First-principles data

Task: estimate the r²SCAN+rVV10 result for the head-to-tail 90° domain wall on (011) in polar orthorhombic (Pca21) Hf0.75Zr0.25O2 (a twin that exchanges b and c, by the operation (a,c,b), cations ordered with one Zr in each 12-atom cell).
Answer: Zr mean bond length (domain interior) 2.158 Å, Hf mean bond length (domain interior) 2.143 Å, mean Zr bond length at the domain wall 2.158 Å, mean Hf bond length at the domain wall 2.149 Å, mean bond length of Hf at the moving wall's transition state 2.153 Å and mean bond length of Zr at the moving wall's transition state 2.157 Å

Task: estimate the r²SCAN+rVV10 result for the 180° domain wall on (010) in polar orthorhombic (Pca21) ZrO2 (with the tetragonal pattern kept and the polar layers shifted by half a cell, at +1% biaxial strain across the polar axis).
Answer: Zr mean bond length (domain interior) 2.170 Å, mean Zr bond length at the domain wall 2.207 Å and mean bond length of Zr at the moving wall's transition state 2.255 Å